In3AsSbP [Cmc21] by RPBE+D3 (remark: doubtful: it includes the strain energy of another functional's geometry) => energy of mixing from In3AsSb2 and In3AsP2 in the Cmc21 structure 26.27 meV/atom